Calculated properties

Y-Au-Al compound Y$_3$Au$_2$Al$_9$ (Immm) | r2SCAN | ratio of absorption cross-section to particle volume for a small sphere suspended in water at wavelengths of 400 to 700 nm: 11 μm²/μm³ | ratio of absorption cross-section to particle volume for a small sphere suspended in water at wavelengths of 700 to 1350 nm: 3.9 μm²/μm³
yttrium copper phosphide (YCuP$_2$) (Fmm2) | r2SCAN | ratio of absorption cross-section to particle volume for a small sphere suspended in water at wavelengths of 400 to 700 nm: 10 μm²/μm³ | ratio of absorption cross-section to particle volume for a small sphere suspended in water at wavelengths of 700 to 1350 nm: 5.2 μm²/μm³
GeSiSe$_3$ (P$\bar{3}$1m) | r2SCAN+rVV10 | ratio of absorption cross-section to particle volume for a small sphere suspended in water at wavelengths of 400 to 700 nm: 7.8 μm²/μm³ | ratio of absorption cross-section to particle volume for a small sphere suspended in water at wavelengths of 700 to 1350 nm: 3.9 μm²/μm³
Mg-Ir-Au compound Mg$_4$Ir$_2$Au (I4/mmm) | r2SCAN | ratio of absorption cross-section to particle volume for a small sphere suspended in water at wavelengths of 400 to 700 nm: 18 μm²/μm³ | ratio of absorption cross-section to particle volume for a small sphere suspended in water at wavelengths of 700 to 1350 nm: 5.8 μm²/μm³
ScPdCuIn (F-43m) | r2SCAN | ratio of absorption cross-section to particle volume for a small sphere suspended in water at wavelengths of 400 to 700 nm: 23 μm²/μm³ | ratio of absorption cross-section to particle volume for a small sphere suspended in water at wavelengths of 700 to 1350 nm: 5.4 μm²/μm³
Sc-Zr-Au compound ScZrAu$_4$ (P4/mmm) | r2SCAN | ratio of absorption cross-section to particle volume for a small sphere suspended in water at wavelengths of 400 to 700 nm: 13 μm²/μm³ | ratio of absorption cross-section to particle volume for a small sphere suspended in water at wavelengths of 700 to 1350 nm: 4.6 μm²/μm³
barium gallium silicide (Ba$_2$GaSi) (Amm2) | r2SCAN | ratio of absorption cross-section to particle volume for a small sphere suspended in water at wavelengths of 400 to 700 nm: 14 μm²/μm³ | ratio of absorption cross-section to particle volume for a small sphere suspended in water at wavelengths of 700 to 1350 nm: 4.7 μm²/μm³
ruthenium hafnium germanide (Ru$_2$HfGe) (Fm$\bar{3}$m) | r2SCAN | ratio of absorption cross-section to particle volume for a small sphere suspended in water at wavelengths of 400 to 700 nm: 6.5 μm²/μm³ | ratio of absorption cross-section to particle volume for a small sphere suspended in water at wavelengths of 700 to 1350 nm: 1.4 μm²/μm³
yttrium scandium sulfide (Y$_5$ScS$_6$) (C2/m) | r2SCAN | ratio of absorption cross-section to particle volume for a small sphere suspended in water at wavelengths of 400 to 700 nm: 67 μm²/μm³ | ratio of absorption cross-section to particle volume for a small sphere suspended in water at wavelengths of 700 to 1350 nm: 2.5 μm²/μm³
La-Ir-In-Ga compound La$_2$Ir$_4$InGa$_3$ (P$\bar{4}$m2) | r2SCAN | ratio of absorption cross-section to particle volume for a small sphere suspended in water at wavelengths of 400 to 700 nm: 14 μm²/μm³ | ratio of absorption cross-section to particle volume for a small sphere suspended in water at wavelengths of 700 to 1350 nm: 4.8 μm²/μm³
Nb$_3$SiB (Cmcm) | r2SCAN | ratio of absorption cross-section to particle volume for a small sphere suspended in water at wavelengths of 400 to 700 nm: 12 μm²/μm³ | ratio of absorption cross-section to particle volume for a small sphere suspended in water at wavelengths of 700 to 1350 nm: 4.6 μm²/μm³
AlVAsO (P4/nmm) | r2SCAN | ratio of absorption cross-section to particle volume for a small sphere suspended in water at wavelengths of 400 to 700 nm: 11 μm²/μm³ | ratio of absorption cross-section to particle volume for a small sphere suspended in water at wavelengths of 700 to 1350 nm: 3.7 μm²/μm³